First-principles data

According to r2SCAN+rVV10, Ta(CN₂)N (#6) has a formation energy of -0.23 eV per atom.

According to r2SCAN meta-GGA, BaW₂O₇ (#14) has a formation energy of -2.60 eV per atom.

According to r2SCAN meta-GGA, Ca₂Fe₃IrGe₄ (#1) has a formation energy of -0.41 eV per atom.

At the r2SCAN meta-GGA level, Cu₂TcF₆ (#162) shows a formation energy of -1.87 eV per atom.

At the GGA-PBEsol level, Ti₃NiCu₂ (#164) shows a formation energy of -0.14 eV per atom.

According to r2SCAN+rVV10, SiTe₃ (#140) has a formation energy of 0.22 eV per atom.

According to r2SCAN+U, NiGe₂O₅ (#194) has a formation energy of -1.47 eV per atom.

At the rev-vdW-DF2 level, ordered GeSe₀.₅S₀.₅ (#14) shows a formation energy of -0.28 eV per atom.

According to r2SCAN meta-GGA, VCuSi (#62) has a formation energy of -0.28 eV per atom.

At the r2SCAN meta-GGA level, monoclinic Sr₂MnMoO₆ shows a formation energy of -2.68 eV per atom.

At the r2SCAN meta-GGA level, W₃Pb (#12) shows a formation energy of 0.07 eV per atom.

At the r2SCAN meta-GGA level, WSiB (#186) shows a formation energy of -0.08 eV per atom.

At the r2SCAN meta-GGA level, TiGe2O6 (C2/c) shows a formation energy of -2.27 eV per atom.

In experiments on NiCl2 (R-3m), the formation enthalpy is -1.09 eV/atom (298 K). At the r2SCAN+U+rVV10 level, CdCl2-type NiCl₂ shows a formation energy of -1.04 eV per atom.

According to r2SCAN+rVV10, In₁₈As₁₅S₄ (#146) has a formation energy of -0.41 eV per atom.

At the r2SCAN meta-GGA level, Cd6BeCoCr16S32 (R3m) shows a formation energy of -1.01 eV per atom.